When O2 on Ir(111) with 1.9 preadsorbed MeCp ligands per nm² (supercell area of 1.61 nm²) is calculated with rev-vdW-DF2 (remark: this method missed its lab check on clean surfaces), the adsorption energy E_ads (negative = bound) is -1.75 eV.